Calculated properties

r²SCAN+rVV10 predicts that C12H9NO4S2 in P-1 has a mean Bader atomic volume of carbon of 10.9 Å^3, a mean Bader atomic volume of hydrogen of 5.8 Å^3, a mean Bader atomic volume of oxygen of 18.0 Å^3, a mean Bader atomic volume of nitrogen of 14.1 Å^3 and a mean Bader atomic volume of sulfur of 6.2 Å^3. r²SCAN+rVV10 predicts that cesium antimony bromide in P-3m1 has a mean Bader atomic volume of cesium of 40.0 Å^3, a mean Bader atomic volume of antimony of 19.9 Å^3 and a mean Bader atomic volume of bromine of 39.2 Å^3.